Relaxed structures from a DFT study of these cases:
- atomic O on the Sc-terminated ScSi(010) surface; axes c < a < b, 1.7 O atoms/nm²
- subsurface interstitial O under the Sc-terminated ScSi(010) surface; axes c < a < b, 1.7 O atoms/nm²
- inward diffusion of O at the Sc-terminated ScSi(010) surface; axes c < a < b, 1.7 O atoms/nm²
- outward diffusion of O at the Sc-terminated ScSi(010) surface; axes c < a < b, 1.7 O atoms/nm²
- the transition state for diffusion of O into the Sc-terminated ScSi(010) surface; axes c < a < b, 1.7 O atoms/nm²

They can include metastable forms, forms that only their symmetry keeps from distorting, and reference structures, such as a clean host or a free molecule. Many lattices were held, and may come from another functional. Learned potentials proposed many of the starting structures, and made any amorphous part.

A slab (1 O, 24 Sc and 24 Si atoms), relaxed in rev-vdW-DF2 with the first 16 atoms held:
49
Lattice="7.9506 0 0 -3.9753 7.3165 0 0 0 26.1" pbc="T T F"
Sc 1.988 2.744 5.5
Sc 5.963 2.744 5.5
Sc -1.988 6.402 5.5
Sc 1.988 6.402 5.5
Si 0 0.915 6.062
Si 3.975 0.915 6.062
Si 0 4.573 6.062
Si 3.975 4.573 6.062
Si 0 2.744 7.682
Si 3.975 2.744 7.682
Si 0 6.402 7.682
Si 3.975 6.402 7.682
Sc 1.988 0.915 8.244
Sc 5.963 0.915 8.244
Sc -1.988 4.573 8.244
Sc 1.988 4.573 8.244
Sc -0.002 2.737 10.425
Sc 3.973 2.745 10.427
Sc -0.002 6.402 10.432
Sc 3.973 6.403 10.433
Si 1.985 0.909 11
Si 5.962 0.909 11
Si -1.988 4.575 10.996
Si 1.984 4.575 10.996
Si 1.984 2.742 12.598
Si 5.961 2.742 12.598
Si -1.987 6.402 12.626
Si 1.982 6.402 12.626
Sc -0.003 0.896 13.197
Sc 3.973 0.914 13.174
Sc -0.003 4.563 13.161
Sc 3.973 4.592 13.157
Sc 1.981 2.749 15.341
Sc 5.959 2.749 15.341
Sc -1.957 6.425 15.424
Sc 1.947 6.425 15.425
Si 3.97 0.922 15.881
Si -0.005 4.546 15.884
Si 3.97 4.632 15.871
Si -0.005 0.922 15.986
Si 3.97 2.856 17.448
Si -0.006 2.733 17.616
Si -0.005 6.323 17.712
Si 3.969 6.439 17.656
Sc -1.992 4.571 17.995
Sc 1.981 4.571 17.995
Sc 2.138 0.937 18.113
Sc 5.801 0.938 18.114
O 3.969 0.352 18.949

A slab (1 O, 24 Sc and 24 Si atoms), relaxed in rev-vdW-DF2 with the first 16 atoms held:
49
Lattice="7.9506 0 0 -3.9753 7.3165 0 0 0 26.1" pbc="T T F"
Sc 1.988 2.744 5.5
Sc 5.963 2.744 5.5
Sc -1.988 6.402 5.5
Sc 1.988 6.402 5.5
Si 0 0.915 6.062
Si 3.975 0.915 6.062
Si 0 4.573 6.062
Si 3.975 4.573 6.062
Si 0 2.744 7.682
Si 3.975 2.744 7.682
Si 0 6.402 7.682
Si 3.975 6.402 7.682
Sc 1.988 0.915 8.244
Sc 5.963 0.915 8.244
Sc -1.988 4.573 8.244
Sc 1.988 4.573 8.244
Sc 0 2.745 10.428
Sc 3.972 2.745 10.428
Sc -0.002 6.404 10.429
Sc 3.974 6.404 10.429
Si 1.986 0.916 11.004
Si 5.961 0.913 10.997
Si -1.989 4.578 10.997
Si 1.986 4.575 11.003
Si 1.986 2.746 12.618
Si 5.961 2.746 12.588
Si -1.99 6.404 12.618
Si 1.986 6.403 12.618
Sc -0.003 0.914 13.181
Sc 3.974 0.914 13.181
Sc -0.003 4.578 13.181
Sc 3.974 4.578 13.181
Sc 5.961 2.748 15.311
Sc 1.986 2.747 15.393
Sc -1.989 6.431 15.397
Sc 1.986 6.381 15.397
Si -0.014 0.893 15.931
Si 3.986 0.893 15.931
Si -0.013 4.602 15.931
Si 3.986 4.602 15.931
Si -0.103 2.748 17.448
Si 4.074 2.748 17.449
Si -0.002 6.407 17.632
Si 3.973 6.406 17.632
Sc 5.961 0.922 18.032
Sc -1.989 4.574 18.032
Sc 1.985 1.22 18.355
Sc 1.985 4.276 18.355
O 1.983 2.747 19.555

A slab (1 O, 24 Sc and 24 Si atoms), relaxed in rev-vdW-DF2 with the first 16 atoms held:
49
Lattice="7.9506 0 0 -3.9753 7.3165 0 0 0 26.1" pbc="T T F"
Sc 1.988 2.744 5.5
Sc 5.963 2.744 5.5
Sc -1.988 6.402 5.5
Sc 1.988 6.402 5.5
Si 0 0.915 6.062
Si 3.975 0.915 6.062
Si 0 4.573 6.062
Si 3.975 4.573 6.062
Si 0 2.744 7.682
Si 3.975 2.744 7.682
Si 0 6.402 7.682
Si 3.975 6.402 7.682
Sc 1.988 0.915 8.244
Sc 5.963 0.915 8.244
Sc -1.988 4.573 8.244
Sc 1.988 4.573 8.244
Sc -0.002 2.737 10.43
Sc 3.974 2.741 10.431
Sc -0.002 6.402 10.431
Sc 3.974 6.406 10.43
Si 1.985 0.914 11.003
Si 5.962 0.913 11.003
Si -1.989 4.571 10.995
Si 1.986 4.571 10.995
Si 1.987 2.74 12.613
Si 5.959 2.74 12.613
Si -1.988 6.403 12.613
Si 1.984 6.403 12.613
Sc -0.002 4.554 13.148
Sc 3.973 4.589 13.148
Sc -0.002 0.913 13.212
Sc 3.974 0.913 13.19
Sc 1.997 2.725 15.377
Sc 5.949 2.725 15.377
Sc -1.979 6.419 15.376
Sc 1.974 6.419 15.376
Si 3.972 0.913 15.919
Si -0.002 4.52 15.855
Si 3.973 4.626 15.856
Si -0.003 0.914 16.02
Si 3.973 2.892 17.467
Si -0.002 6.252 17.467
Si -0.002 2.712 17.653
Si 3.972 6.431 17.653
Sc -1.99 4.572 18.001
Sc 1.985 4.572 18.002
Sc 2.254 0.914 18.248
Sc 5.691 0.914 18.249
O 3.972 0.919 19.232

A slab (1 O, 24 Sc and 24 Si atoms), relaxed in rev-vdW-DF2 with the first 16 atoms held:
49
Lattice="7.9506 0 0 -3.9753 7.3165 0 0 0 26.1" pbc="T T F"
Sc 1.988 2.744 5.5
Sc 5.963 2.744 5.5
Sc -1.988 6.402 5.5
Sc 1.988 6.402 5.5
Si 0 0.915 6.062
Si 3.975 0.915 6.062
Si 0 4.573 6.062
Si 3.975 4.573 6.062
Si 0 2.744 7.682
Si 3.975 2.744 7.682
Si 0 6.402 7.682
Si 3.975 6.402 7.682
Sc 1.988 0.915 8.244
Sc 5.963 0.915 8.244
Sc -1.988 4.573 8.244
Sc 1.988 4.573 8.244
Sc -0.003 2.743 10.429
Sc 3.975 2.743 10.425
Sc -0.001 6.4 10.434
Sc 3.974 6.402 10.434
Si 1.984 0.909 10.996
Si 5.964 0.91 10.998
Si -1.987 4.576 10.998
Si 1.984 4.576 10.996
Si 1.985 2.743 12.586
Si 5.962 2.743 12.596
Si -1.989 6.402 12.623
Si 1.986 6.4 12.623
Sc -0.002 0.916 13.207
Sc 3.972 0.907 13.167
Sc -0.002 4.569 13.208
Sc 3.973 4.578 13.167
Sc 2.025 2.741 15.305
Sc 5.931 2.741 15.327
Sc -1.988 6.383 15.389
Sc 1.987 6.415 15.389
Si 3.971 0.874 15.896
Si 3.971 4.608 15.896
Si -0.004 0.991 16.031
Si -0.004 4.489 16.032
Si 3.913 2.74 17.446
Si 0.01 6.376 17.615
Si 3.984 6.421 17.615
Si 0.145 2.74 17.851
Sc 2.051 0.894 18.019
Sc 2.05 4.586 18.019
Sc 5.938 1.038 18.073
Sc -2.013 4.443 18.073
O -1.215 2.741 18.976

A slab (1 O, 24 Sc and 24 Si atoms), relaxed in rev-vdW-DF2 with the first 16 atoms held:
49
Lattice="7.9506 0 0 -3.9753 7.3165 0 0 0 26.1" pbc="T T F"
Sc 1.988 2.744 5.5
Sc 5.963 2.744 5.5
Sc -1.988 6.402 5.5
Sc 1.988 6.402 5.5
Si 0 0.915 6.062
Si 3.975 0.915 6.062
Si 0 4.573 6.062
Si 3.975 4.573 6.062
Si 0 2.744 7.682
Si 3.975 2.744 7.682
Si 0 6.402 7.682
Si 3.975 6.402 7.682
Sc 1.988 0.915 8.244
Sc 5.963 0.915 8.244
Sc -1.988 4.573 8.244
Sc 1.988 4.573 8.244
Sc 3.974 2.722 10.448
Sc -0.002 2.763 10.448
Sc -0.002 6.401 10.445
Sc 3.973 6.4 10.396
Si 1.971 0.935 10.99
Si 5.976 0.935 10.991
Si -2.004 4.55 10.991
Si 2 4.55 10.992
Si -2.088 6.4 12.513
Si 2.084 6.4 12.513
Si 1.986 2.742 12.646
Si 5.961 2.742 12.646
Sc -0.002 0.916 13.216
Sc 3.973 4.568 13.217
Sc 3.973 0.789 13.254
Sc -0.002 4.697 13.256
O -0.003 6.402 14.582
Sc -1.972 6.399 15.345
Sc 1.966 6.399 15.345
Sc 1.984 2.74 15.421
Sc 5.959 2.74 15.42
Si -0.004 0.918 15.969
Si 3.972 4.563 15.969
Si 3.971 1.015 16.126
Si -0.004 4.464 16.126
Si 3.973 6.399 17.622
Si -0.004 2.692 17.738
Si 3.972 2.787 17.737
Si -0.003 6.397 17.731
Sc 1.985 0.891 18.049
Sc 5.959 0.891 18.048
Sc -1.991 4.588 18.049
Sc 1.985 4.588 18.049

A slab (1 O, 24 Sc and 24 Si atoms), relaxed in rev-vdW-DF2 with the first 16 atoms held:
49
Lattice="7.9506 0 0 -3.9753 7.3165 0 0 0 26.1" pbc="T T F"
Sc 1.988 2.744 5.5
Sc 5.963 2.744 5.5
Sc -1.988 6.402 5.5
Sc 1.988 6.402 5.5
Si 0 0.915 6.062
Si 3.975 0.915 6.062
Si 0 4.573 6.062
Si 3.975 4.573 6.062
Si 0 2.744 7.682
Si 3.975 2.744 7.682
Si 0 6.402 7.682
Si 3.975 6.402 7.682
Sc 1.988 0.915 8.244
Sc 5.963 0.915 8.244
Sc -1.988 4.573 8.244
Sc 1.988 4.573 8.244
Sc -0.049 2.742 10.377
Sc 4.002 2.742 10.388
Sc 0.005 6.401 10.448
Sc 3.981 6.399 10.448
Si 1.997 0.925 11.011
Si 5.958 0.901 11.004
Si -1.992 4.583 11.004
Si 1.998 4.559 11.01
Si 1.763 2.742 12.558
Si 6.041 2.741 12.591
Si 2.005 6.359 12.65
Si -1.97 6.441 12.65
Sc -0.04 0.869 13.224
Sc 4.027 0.903 13.239
Sc -0.04 4.615 13.224
Sc 4.027 4.581 13.239
O 3.137 2.742 13.623
Sc 2.049 2.743 15.42
Sc 6.045 2.743 15.445
Sc -1.927 6.401 15.43
Sc 2.049 6.401 15.43
Si 0.06 0.91 15.986
Si 4.059 0.894 16.034
Si 0.06 4.576 15.985
Si 4.059 4.592 16.034
Si 0.059 2.742 17.677
Si 4.042 2.743 17.664
Si 0.065 6.392 17.675
Si 4.04 6.409 17.676
Sc 2.048 0.914 18.068
Sc 6.033 0.911 18.088
Sc -1.917 4.574 18.088
Sc 2.048 4.571 18.068

A slab (1 O, 24 Sc and 24 Si atoms), relaxed in rev-vdW-DF2 with the first 16 atoms held:
49
Lattice="7.9506 0 0 -3.9753 7.3165 0 0 0 26.1" pbc="T T F"
Sc 1.988 2.744 5.5
Sc 5.963 2.744 5.5
Sc -1.988 6.402 5.5
Sc 1.988 6.402 5.5
Si 0 0.915 6.062
Si 3.975 0.915 6.062
Si 0 4.573 6.062
Si 3.975 4.573 6.062
Si 0 2.744 7.682
Si 3.975 2.744 7.682
Si 0 6.402 7.682
Si 3.975 6.402 7.682
Sc 1.988 0.915 8.244
Sc 5.963 0.915 8.244
Sc -1.988 4.573 8.244
Sc 1.988 4.573 8.244
Sc -0.001 2.745 10.426
Sc 3.974 2.74 10.433
Sc -0.002 6.404 10.434
Sc 3.974 6.4 10.426
Si 1.985 0.914 11.011
Si 5.963 0.914 10.995
Si -1.988 4.577 10.986
Si 1.987 4.568 10.985
Si 1.981 2.75 12.602
Si 5.961 2.738 12.596
Si -1.994 6.395 12.602
Si 1.986 6.406 12.597
Sc 0.016 0.914 13.171
Sc 3.959 0.914 13.226
Sc -0.002 4.586 13.185
Sc 3.974 4.559 13.184
Sc 6.014 2.8 15.319
Sc 2.039 6.342 15.321
Sc 1.897 2.846 15.362
Sc -2.077 6.301 15.362
O 5.248 0.912 15.816
Si 0.117 0.914 15.925
Si 3.536 0.917 15.986
Si 3.939 4.499 15.964
Si -0.038 4.644 15.966
Si -0.071 2.741 17.579
Si 3.904 6.404 17.58
Sc 5.846 0.911 17.84
Si 3.796 2.789 17.752
Si -0.18 6.353 17.752
Sc -2.088 4.506 18.048
Sc 1.891 4.639 18.049
Sc 1.899 0.913 18.124

A slab (1 O, 24 Sc and 24 Si atoms), relaxed in rev-vdW-DF2 with the first 16 atoms held:
49
Lattice="7.9506 0 0 -3.9753 7.3165 0 0 0 26.1" pbc="T T F"
Sc 1.988 2.744 5.5
Sc 5.963 2.744 5.5
Sc -1.988 6.402 5.5
Sc 1.988 6.402 5.5
Si 0 0.915 6.062
Si 3.975 0.915 6.062
Si 0 4.573 6.062
Si 3.975 4.573 6.062
Si 0 2.744 7.682
Si 3.975 2.744 7.682
Si 0 6.402 7.682
Si 3.975 6.402 7.682
Sc 1.988 0.915 8.244
Sc 5.963 0.915 8.244
Sc -1.988 4.573 8.244
Sc 1.988 4.573 8.244
Sc -0.003 2.74 10.434
Sc 3.973 2.745 10.427
Sc -0.003 6.4 10.427
Sc 3.972 6.404 10.434
Si 1.987 0.913 11.011
Si 5.957 0.914 10.993
Si -1.992 4.576 10.986
Si 1.983 4.568 10.986
Si 1.99 2.75 12.601
Si 5.959 2.737 12.598
Si -1.985 6.394 12.602
Si 1.983 6.407 12.599
Sc 0.017 0.914 13.21
Sc 3.952 0.914 13.173
Sc -0.005 4.557 13.186
Sc 3.97 4.586 13.186
Sc 5.896 2.796 15.324
Sc 1.921 6.344 15.325
Sc 2.055 2.841 15.364
Sc -1.92 6.299 15.364
Si 3.833 0.911 15.927
O 6.643 0.912 15.853
Si 0.408 0.913 15.988
Si 0.02 4.5 15.97
Si 3.994 4.64 15.968
Si 4.025 2.738 17.581
Si 0.051 6.401 17.581
Si 0.161 2.79 17.761
Si 4.137 6.351 17.758
Sc 6.057 0.912 17.864
Sc 2.053 0.911 18.125
Sc -1.91 4.505 18.051
Sc 2.067 4.635 18.051

A slab (1 O, 24 Sc and 24 Si atoms), relaxed in rev-vdW-DF2 with the first 16 atoms held:
49
Lattice="7.9506 0 0 -3.9753 7.3165 0 0 0 26.1" pbc="T T F"
Sc 1.988 2.744 5.5
Sc 5.963 2.744 5.5
Sc -1.988 6.402 5.5
Sc 1.988 6.402 5.5
Si 0 0.915 6.062
Si 3.975 0.915 6.062
Si 0 4.573 6.062
Si 3.975 4.573 6.062
Si 0 2.744 7.682
Si 3.975 2.744 7.682
Si 0 6.402 7.682
Si 3.975 6.402 7.682
Sc 1.988 0.915 8.244
Sc 5.963 0.915 8.244
Sc -1.988 4.573 8.244
Sc 1.988 4.573 8.244
Sc -0.009 2.728 10.438
Sc 3.981 2.728 10.438
Sc 0.006 6.418 10.438
Sc 3.966 6.418 10.438
Si 1.986 0.915 11.011
Si 5.961 0.915 10.977
Si 1.986 4.527 10.968
Si -1.99 4.62 10.968
Si 5.961 2.846 12.503
Si 1.986 6.301 12.502
Si 1.986 2.742 12.633
Si -1.989 6.405 12.633
Sc -0.002 4.573 13.202
Sc 3.973 4.574 13.202
Sc -0.036 0.916 13.279
Sc 4.007 0.916 13.279
O 5.961 0.916 14.102
Sc 5.96 2.623 15.367
Sc 1.985 2.741 15.415
Sc -1.99 6.409 15.415
Sc 1.985 6.527 15.367
Si -0.003 4.575 15.961
Si 3.972 4.575 15.961
Si 0.097 0.917 16.114
Si 3.873 0.917 16.113
Si 0.015 2.764 17.691
Si 3.954 2.764 17.692
Si -0.021 6.386 17.691
Si 3.991 6.386 17.691
Sc -1.991 4.547 18.033
Sc 1.985 4.604 18.033
Sc 5.96 0.917 18.053
Sc 1.985 0.917 18.165
